Computed values

1. O vacancy with 2 neighboring O replaced by 2 N, near the a-HfO2/a-InGa3Zn2O8 interface, 0.7 Å into the amorphous InGa3Zn2O8 from interface 1: HSE (remark: one site in one model; a metastable level; the glass itself may hold the carrier; this method missed its lab check) E(-1/-2) − EV, with EV of amorphous InGa3Zn2O8 2.81 eV
2. vacant O site near the boundary between non-crystalline Al2O3 and non-crystalline InGa3Zn2O8, 5.0 Å into the amorphous InGa3Zn2O8 from interface 2, at a site bonded to 2 Ga + 2 Zn: TASK (remark: one site in one model; the glass itself may hold the carrier; not converged with the cell's size; a lower structure may be missing; the same calculation in HSE06 missed its lab check) E(+2/0) − EV, with EV of amorphous InGa3Zn2O8 1.93 eV